First-principles data

* BaTi2O5(10-1) (C2)/KZnF3(110) (Pm-3m): r2SCAN+rVV10 work of separation W_sep 1.58 J/m2, minimum interfacial distance 1.89 angstrom, interface dipole Δ 0.0616 eV
* NaCl(100) (Fm-3m)/SrMoO4(001) (I41/a): r2SCAN+rVV10 work of separation W_sep 0.595 J/m2, minimum interfacial distance 2.30 angstrom, interface dipole Δ -0.415 eV
* Cmce FeSi2(201) on P42/mnm TiO2(100): r2SCAN+rVV10 work of separation W_sep 1.26 J/m2, minimum interfacial distance 1.66 angstrom, interface dipole Δ -0.707 eV
* Si3Ge(110) (P-4m2) [diamond structure (100)]/As2Te3(001) (C2/m): r2SCAN+rVV10 work of separation W_sep 1.79 J/m2, minimum interfacial distance 2.38 angstrom, interface dipole Δ -0.114 eV
* W(100) (Pm-3n)/Lu2Ti2O7(100) (Fd-3m): r2SCAN+rVV10 (remark: this method failed a lab check: work of separation) work of separation W_sep 2.04 J/m2
* Pm-3m CoGa(110) on Fm-3m BaTe(100), fit 2: r2SCAN+rVV10 (remark: this method failed a lab check: work of separation) work of separation W_sep 0.803 J/m2
* Pnna BiNbO4(100) on R-3m Ca2AsI(10-14): r2SCAN+rVV10 work of separation W_sep 1.19 J/m2, minimum interfacial distance 2.21 angstrom, interface dipole Δ 0.749 eV
* P63/mmc Zr2InN(10-10) on Pmn21 Ag3PS4(010): r2SCAN+rVV10 (remark: this method failed a lab check: work of separation) work of separation W_sep 1.31 J/m2